[transition-state theory on HSE06-D3(BJ)//r2SCAN+rVV10 (no better than guessing on published processes)] amorphous MoO3 with 4.1 OH per nm² (a model of molybdenum's native oxide) versus amorphous SiO2 with 4.1 OH per nm², initial uptake of Hf(NO3)4 with no inhibitor, precursor at 10 Pa (remark: r2SCAN+rVV10 missed its lab check on sticking probabilities; first steps on ideal surfaces, not a film's selectivity; one patch of a glass that a learned potential made; the slab has a lower form; this approach missed its lab check on selectivity): orders of magnitude in uptake-rate ratio, oxidized Mo over SiO2, at 150 °C = 1.3, orders of magnitude in uptake-rate ratio, oxidized Mo over SiO2, at 250 °C = 1.3, orders of magnitude in uptake-rate ratio, oxidized Mo over SiO2, at 350 °C = 1.3